Calculated properties

HISS run on near-interfacial (V_O + H) defect in the a-Al2O3/bixbyite In2O3(001) heterostructure, 0.1 Å from interface 1 on the amorphous Al2O3 side (remark: one site in one model; a metastable level in HSE06; the passivant doesn't stay bonded at the defect; the same calculation in HSE06 missed its lab check) finished: position of the +3/+2 defect level above the bixbyite In2O3 valence band maximum = 3.15 eV, position of the +2/+1 defect level above the bixbyite In2O3 valence band maximum = 2.87 eV